Calculated properties

compound  space group  theory  result
hexagonal MgWN$_{2}$ (magnesium tungsten nitride)  #194  r2SCAN  atomic volume 9.7 Å3/atom
cubic intermetallic NaBaHgBi  #216  MS2  computed band gap 0.68 eV